DFT results

Formula	Space group	Case	Method	Remark	E_bind (single Ag interstitial) [eV]
Cd14GeTe16	Pmm2	interstitial Ag	r²SCAN+rVV10	may include the filling of a band	-0.01